Simulation summary

compound, space group, case, method, result
SnSi6C7, I-4m2, +1% biaxial strain in the (001) plane, PET-OMat-S (machine-learned potential), energy difference ΔE with respect to the unstrained lattice 2.607 meV atom⁻¹; average in-plane stress (tensile positive) 3.676 GPa
Ru2RhNiAl4 intermetallic, R-3m, -2% uniaxial strain along [0001], PW91, volume per atom 13 Å³ per atom